1. ordered Li₂Hg₀.₂₅Cd₀.₇₅Cl₄ in Pm, no. 6: r2SCAN+rVV10 enthalpy of formation -1.73 eV/atom
2. Co2 Nb1 Ni1 in Ama2, no. 40: r²SCAN enthalpy of formation -0.13 eV/atom
3. N4 Zr3 in P2/m, no. 10: r²SCAN enthalpy of formation -1.47 eV/atom
4. LuInO3 in R-3: r²SCAN enthalpy of formation -2.80 eV/atom
5. Al1 La1 Si2 in P3̄m1, no. 164: r²SCAN enthalpy of formation -0.56 eV/atom
6. Ru2Pd3 in R-3m: r²SCAN enthalpy of formation 0.20 eV/atom
7. Cd2 Ge1 O4 in Cmcm, no. 63: r²SCAN enthalpy of formation -1.54 eV/atom
8. Be1 F5 Sb1 in P4/n, no. 85: r2SCAN+rVV10 enthalpy of formation -2.88 eV/atom
9. Hf3 O16 Pb1 Si4 in P4̄m2, no. 115: r2SCAN+rVV10 enthalpy of formation -3.12 eV/atom
10. cubic perovskite LiBaH₃: r²SCAN enthalpy of formation -0.63 eV/atom
11. Al2 Au1 Rh1 in Fm3̄m, no. 225: r²SCAN enthalpy of formation -0.64 eV/atom
12. Ba3 Ga1 Ir2 in P6₃/mmc, no. 194: r²SCAN enthalpy of formation -0.42 eV/atom
13. L12 TiNi₃: PBE enthalpy of formation -0.47 eV/atom; vs measured: TiNi3 (hexagonal, P63/mmc): formation enthalpy = -33.5 kcal/mol (298 K)
14. K1 Rb1 S1 in Pnma, no. 62: r2SCAN+rVV10 enthalpy of formation -1.27 eV/atom
15. Ba2 Sb1 in P6₃/mmc, no. 194: r2SCAN+rVV10 enthalpy of formation -1.00 eV/atom
16. Cl1 In1 O1 in P4/nmm, no. 129: r2SCAN+rVV10 enthalpy of formation -1.57 eV/atom